DFT results

Q: What does MACE-MPA-0 (machine-learned potential) give for Ti₅Te₄ (I4/m, No. 87)?
A: The formation energy per atom is -0.3 eV per atom.

Task: estimate the PBEsol result for ScPt₂Sn (Cmcm, No. 63).
Answer: formation energy per atom -0.9 eV per atom

Task: estimate the r²SCAN+SOC result for Ti6RuTeSe (P-62c).
Answer: formation energy per atom -0.6 eV per atom

Q: What does PBEsol give for YbRuIn₂ (Cmcm, No. 63)?
A: The formation energy per atom is -0.3 eV per atom.

Q: What does r2SCAN give for HfWSiGe (P2₁/m, No. 11)?
A: The formation energy per atom is -0.2 eV per atom.

Task: estimate the HSE06 result for Y₃TiO₆ (R3, No. 146) (remark: doubtful: it includes the strain energy of another functional's geometry).
Answer: formation energy per atom -3.5 eV per atom

Task: estimate the SCAN+rVV10 result for Pb₂CdZnSe₄ (Pm, No. 6) (remark: doubtful: it includes the strain energy of another functional's geometry).
Answer: formation energy per atom -0.5 eV per atom

Task: estimate the PBEsol+D3(BJ) result for LiCuAlGaSe4 (Aem2) (remark: doubtful: it includes the strain energy of another functional's geometry).
Answer: formation energy per atom -0.7 eV per atom

Q: What does LDA give for Ag₂GaBiGeO₆ (C2, No. 5) (remark: doubtful: it includes the strain energy of another functional's geometry)?
A: The formation energy per atom is -1.3 eV per atom.

Task: estimate the PBEsol result for Al2SSeTe (Cm).
Answer: formation energy per atom -0.7 eV per atom

Task: estimate the BEEF-vdW result for Ge₇Si₄C₃ (R3m, No. 160) (remark: doubtful: it includes the strain energy of another functional's geometry).
Answer: formation energy per atom 0.4 eV per atom

Q: What does rev-vdW-DF2 give for ZrPtS3Se (Cm)?
A: The formation energy per atom is -1.0 eV per atom.

Q: What does HSE06 give for IrInF₆ (R3̄m, No. 166)?
A: The formation energy per atom is -1.9 eV per atom.

Q: What does vdW-DF give for Aurivillius-phase BBN (remark: doubtful: it includes the strain energy of another functional's geometry)?
A: The formation energy per atom is -2.5 eV per atom.

Q: What does PBEsol give for Na2LaSbSe4 (P2/m)?
A: The formation energy per atom is -1.2 eV per atom.

Q: What does MACE-MPA-0 (machine-learned potential) give for CdFeRh4Al2 (P4/mmm)?
A: The formation energy per atom is -0.6 eV per atom.

Task: estimate the HSE06 result for Ca2GeS4 (P21/m).
Answer: formation energy per atom -1.4 eV per atom

Task: estimate the PBEsol result for CaAg6Ga2 (P4/mmm).
Answer: formation energy per atom -0.2 eV per atom

Q: What does HSE06 give for Ni₃Pd₆Sn₂Bi (P3m1, No. 156)?
A: The formation energy per atom is -0.4 eV per atom.

Task: estimate the PET-OMat-S (machine-learned potential) result for AuCu2Sn4 (R-3m).
Answer: formation energy per atom -0.1 eV per atom

Q: What does vdW-DF-C09 give for In₅AlP₄Sb₂ (Cm, No. 8) (remark: doubtful: it includes the strain energy of another functional's geometry)?
A: The formation energy per atom is -0.1 eV per atom.

Q: What does HSE06 give for BeMg₂SeTe₂ (Imm2, No. 44)?
A: The formation energy per atom is -0.9 eV per atom.

Task: estimate the PET-MAD-S 1.6 (machine-learned potential) result for Cd8Se5STe2 (F222).
Answer: formation energy per atom -0.6 eV per atom

Q: What does PBEsol+D3 give for SrLa₂PbO₆ (R3̄, No. 148)?
A: The formation energy per atom is -2.6 eV per atom.